* RuZn2Si in P63/mmc, (10-10) surface, 3.4 Å film: r²SCAN E_vac − EF 3.9 eV
* N2 Sc1 Zr1(11-20) in R-3m, 8.0 Å film: GGA-PBEsol E_vac − EF 2.4 eV
* Nb1 Rh1 in Pmma, In(Rh) center (site 1 of 2), 1 in 12: WC mean density of states in a window of roughly ±0.4 eV centred on EF 0.861 states/eV per atom
* B3 W2 in Imm2: GGA-PBEsol mean atomic volume 10 Å³ per atom
* SrCaI4 in P2/m, Te substituting for I (next to 1 Ca and 2 Sr), 1 in 16: r2SCAN+D3(BJ)-ATM cell spin magnetic moment 1 μB, largest local spin magnetic moment μ_spin 0.614 μB
* 2H-NbSe2 in P63/mmc, Ge(Se) center, 1 in 16: LDA (remark: doubtful: it includes the strain energy of another functional's geometry) substitutional energy 2.5 eV
* wurtzite BP(10-10), 13.8 Å film: HSE06@PBE calculated band gap 1.3 eV; vs experimental value: bulk BP (F-43m): band gap 2.0 eV (298 K)
* Br1 Cl3 Cs4 in I4/mmm: MACE-MPA-0 (machine-learned potential) C44 3.52 GPa, ν (Hill average) 0.315, longitudinal acoustic velocity (polycrystalline average) 2.464 km/s, transverse sound velocity vt of the polycrystalline aggregate 1.281 km/s, ΘD (elastic) 119.8 K
* CsGaH4 in Pnma, (100) surface, 9.9 Å film: PBEsol+SOC (remark: doubtful: it includes the strain energy of another functional's geometry) surface energy 0.1 J/m²
* Al1 Cr1 Se3 in Cmc21, free-standing 2D crystal, 1 layer: HSE largest local spin magnetic moment μ_spin 3.172 μB
* RbLiTeCl6 in P312, neutral Li interstitial, 27-atom cell: HSE calculated energy gap between occupied and unoccupied states 0.000 eV, cell spin magnetic moment 1 μB
* Cd4HgSeTe4 in Cm: r²SCAN ΔHf -0.5 eV atom⁻¹